DFT results

formula	symmetry	method	result
TaO2(OCN)	No. 7	rVV10	density 4.69 g/cm³
CaNi2P2	No. 139	PBEsol	resistivity ρ at 300 K 12.4 μΩ cm
TlSbS2 (thallium antimony sulfide)	No. 13	r2SCAN+rVV10	formation energy -0.39 eV per atom
CaLaTc4Si4	No. 123	PBEsol	fully quasi-harmonic average linear thermal expansivity at 300 K using the PBEsol functional 6.2 ppm/°C; PBEsol thermal expansion mode cancellation ratio −α_neg/α_pos at 300 K 6 %